Computed values

PBE0@PBE run on SnHfSi2O8 in P2, No. 3, +1% (010) biaxial strain finished: calculated minimum direct band gap = 5.770 eV